At the DD-r2SCANH with spin-orbit coupling level, Cs₃Li₂F₅ in I4/mmm, no. 139 shows a calculated band gap of 10.65 eV.
According to effective-mass theory with HSE06 parameters and dopant level, in ionisation statistics, aluminum-doped silicon (1×10¹⁵ dopant atoms/cm³) subjected to +0.35% strain has a freeze-out temperature of 80.2 K.
At the DFT-HSE06 level, chalcopyrite CuGaTe2 in I-42d shows a calculated least direct gap of 1.33 eV, a density of 5.83 g/cm³ and an energy above competing phases of -74 meV/atom. Experiment gives CuGaTe2 (I-42d) a band gap of 1.23 eV (chalcopyrite) and a density of 5.99 g/cm³ (chalcopyrite).
According to DFT-r2SCAN, 2H delafossite CuAlO₂ has an energy of formation of -2.29 eV per atom.